B8 barium oxide, biaxial ε<sub>∥</sub> = -0.8%, (11-20) plane; GW (G0W0 from PBEsol); calculated E<sub>g</sub> (direct): 3.748 eV; median optical transition energy E<sub>med</sub>: 9.096 eV [lab value: unstrained BaO (NaCl type, Fm-3m): smallest direct gap = 3.98 eV (single crystal, 2 K, direct gap at X point)]
In<sub>2</sub>ZrSe<sub>3</sub> (P2<sub>1</sub>/m), +2.4% biaxial strain parallel to (010), zero out-of-plane strain; HLE16; calculated E<sub>g</sub> (direct): 0.393 eV